- diamond cubic Si (Fd-3m), F$_{Si}$ center, neutral defect with 1 unpaired electron, F moves off the site, effectively an interstitial with an adjacent vacancy: HSE06 (remark: rough, as its spin state depends on the k-points) distance from F to Si (the nearest Si among the neighbors of F and of its starting site) 1.64 Å, distance from F to Si (the 2nd to 3rd nearest Si among the neighbors of F and of its starting site) 2.79 Å, distance from F to Si (the 4th nearest Si among the neighbors of F and of its starting site) 2.88 Å, distance from F to Si (the 5th to 6th nearest Si among the neighbors of F and of its starting site) 3.12 Å
- 4H-SiC (P63mc), F on C's site, 4H polytype, hexagonal (h) C site, charge +1, F relaxed off the site: PBEsol (remark: from a small supercell, whose images affect the defect strongly) distance from F to Si (the nearest Si among the neighbors of F and of its starting site) 1.75 Å, distance from F to Si (the 2nd nearest Si among the neighbors of F and of its starting site) 1.89 Å, distance from F to Si (the 3rd to 4th nearest Si among the neighbors of F and of its starting site) 2.49 Å, distance from F to C (the nearest C among the neighbors of F and of its starting site) 2.50 Å